{"compound": "bond scission in CHOH* giving CH* and OH* on C49-TiSi2(021) terminated by Si atoms (lattice constants a < c < b)", "method": "optB88-vdW//rev-vdW-DF2", "remark": "not checked against measurements", "ΔE of reaction with adsorbates at infinite separation [eV]": -2.16}
{"compound": "gas-phase reaction SiEtCl3 → SiCl3 + Et", "method": "a collision-limit estimate on PBE0-D3(BJ)", "remark": "not checked against measurements", "log₁₀ of the upper-bound high-pressure-limit rate coefficient in s⁻¹ at 200 °C": -20.1, "log₁₀ of the upper-bound high-pressure-limit rate coefficient in s⁻¹ at 300 °C": -13.1, "log₁₀ of the upper-bound high-pressure-limit rate coefficient in s⁻¹ at 400 °C": -8.3}
{"compound": "model native oxide of Mo: a-MoO3, 4.1 OH nm⁻²", "system": "(benzene)(1,3-cyclohexadiene)ruthenium adsorbed, 1.46 nm² slab cell, gas phase at 10 Pa", "method": "transition-state theory on rev-vdW-DF2//r2SCAN+rVV10", "remark": "not checked against measurements; one patch of a glass that a learned potential made", "lg θeq for molecular adsorption at 250 °C, with no reactions considered": -1.8}
{"compound": "low-density non-crystalline InGaZnO4 (mass density 5.24 g/cm³)", "system": "O atom (neighbours Ga at 1.92 Å (which has 4 O), In at 2.16 Å (4 O), In at 2.37 Å (6 O), Zn at 2.37 Å (4 O); 2.19 Å from the defect) at an O vacancy (charge +2; the missing O was bonded to 1 In and 2 Ga; nearest metals Ga at 1.9 Å, Ga at 2.0 Å, In at 2.6 Å, In at 3.0 Å and Zn at 3.5 Å)", "method": "LAK ΔSCF on r2SCAN geometries", "remark": "not checked against measurements; a learned potential made the glass; without the cell's charged background, about 0.2 eV higher per unit of positive charge", "O 1s core-level binding energy shift relative to the O average in the defect-free film [eV]": 0.59}
{"compound": "Nb(SH)2⁺ + SH⁻ channel in the electron-impact ion-pair dissociation of gas-phase Nb(SH)3", "method": "B2GP-PLYP-D3(BJ)//ωB97X-D3(BJ)", "remark": "not checked against measurements; the neutral has a lower form", "0 K thermochemical threshold energy [eV]": 8.63}
{"compound": "B-doped SiGe (F-43m, 7.3×10²⁰ cm⁻³, 3.12% of Ge sites substituted)", "system": "ordered alloy, periodic dopants in charge state q = 0, undoped lattice parameters from r2SCAN, w/o SOC", "method": "LAK on r2SCAN geometries", "remark": "the same calculation in HSE06 missed its lab check", "calculated change in Eg on adding as many holes to the undoped host in jellium [eV]": 0.015, "hole effective mass from the plasma frequency (undoped host in jellium, same p) [m0]": 0.335, "bare plasma energy of the undoped host with the same number of holes in jellium [eV]": 1.74}
{"compound": "gas-phase reaction TeHBr → Te + HBr", "method": "r2SCAN-D4//PBE0-D3(BJ)", "remark": "not checked against measurements; spin-orbit coupling is treated only roughly", "reaction enthalpy at 298 K [kJ/mol]": 117.3}
{"compound": "Si27C18O45H54 model of porous organosilicate glass (SiCOH) with two methyls for every three silicon atoms", "system": "one Xe atom, single-cell bottleneck, center-to-nearest-atom distance 2.45 Å in the pristine glass, closest approach 2.88 Å between Xe and H, evaluated at the transition state", "method": "r2SCAN+rVV10", "remark": "the glass is a bond-switching model; the top is approximate, as no saddle converged", "rigid-host harmonic ω_max of the guest [cm-1]": 60, "ω_harm of the guest (2nd highest mode, fixed host) [cm-1]": 30}
{"compound": "Sb substituting for Si at the Σ3 (111)[1-10] symmetric tilt grain boundary in fluorite NiSi2", "system": "substituting on the most compressed Si site, one solute atom per 0.88 nm²", "method": "DFT (r2SCAN)", "remark": "not checked against measurements", "segregation energy relative to a substitutional site in bulk NiSi2 (negative = favorable segregation) [eV]": -0.44}
{"compound": "substrate-free ZrO2 film with a thickness of 8 cation layers, cut parallel to the (011) plane of the polar Pca21 crystal", "system": "polarization along c, 1 NH2⁻ adsorbed on the positive surface and 1 H⁺ on the negative surface per 38 Å² cell", "method": "r2SCAN+rVV10", "remark": "not checked against measurements", "(d_1,2 − d_bulk)/d_bulk for cation planes numbered from the +P face [%]": -22.9, "(d_2,3 − d_bulk)/d_bulk for cation planes numbered from the +P face [%]": 11.4, "(d_3,4 − d_bulk)/d_bulk for cation planes numbered from the +P face [%]": -3.4, "(d_4,5 − d_bulk)/d_bulk for cation planes numbered from the +P face [%]": 2.7, "(d_5,6 − d_bulk)/d_bulk for cation planes numbered from the +P face [%]": -2.5, "(d_6,7 − d_bulk)/d_bulk for cation planes numbered from the +P face [%]": 4.9}
{"compound": "reaction SiH3SiH* → SiH3* + SiH* on Si-terminated PtSi(011) (axes b < a < c)", "method": "r2SCAN+rVV10//rev-vdW-DF2", "remark": "not checked against measurements", "ΔE of reaction with adsorbates at infinite separation [eV]": -0.57}
{"compound": "beta-Si3N4", "space_group": "No. 176", "system": "defect pair of carbon at the silicon position and oxygen at the nitrogen position, defect charge -1, C1 point symmetry", "method": "DFT (r2SCAN)", "average C–N bond length over 3 bonds to the defect C [angstrom]": 1.520, "average O–Si bond length over 2 bonds to the defect O [angstrom]": 1.635, "total spin moment m_spin [μB]": 0}